Computed values

The initial uptake of GeCl4 with no inhibitor on bare (100)-oriented Ge substrate with p(2×2)-ordered buckled dimers vs. an a-SiO2 substrate with 4.1 surface OH groups/nm² (precursor pressure of 10 Pa) was studied in transition-state theory on r2SCAN+rVV10 (no better than guessing on published processes) (remark: this method missed its lab check on sticking probabilities; first steps on ideal surfaces, not a film's selectivity; one patch of a glass that a learned potential made; the reference surface relaxed to a lower form; the slab has a lower form; this approach missed its lab check on selectivity; uptake on SiO2 may be too high), where its log10 of the uptake-rate selectivity for bare Ge over SiO2 at 400 °C equals 4.9, its log10 of the uptake-rate selectivity for bare Ge over SiO2 at 500 °C equals 4.3 and its log10 of the uptake-rate selectivity for bare Ge over SiO2 at 600 °C equals 3.9.